DFT results

Crystal	System	Functional	Remark	Mean Bader charge of the interlayer's Ti atoms [e]	Mean Bader charge of the interlayer's N atoms [e]
the fcc Rh(111) / about 5 Å of melt-quenched TiN / fcc Rh(111) junction	the lowest in energy of 3 small samples, listed from the bottom up, close-packed rows parallel, the two leads aligned	DFT-r2SCAN	a learned potential made the glass; the film has reacted with the leads	1.80	-1.54